DFT results

compound & space group & method & atomic volume [Å^3/atom] \\
\hline
LiAsTeS & Pmc21 & r2SCAN+D4 & 23.9 \\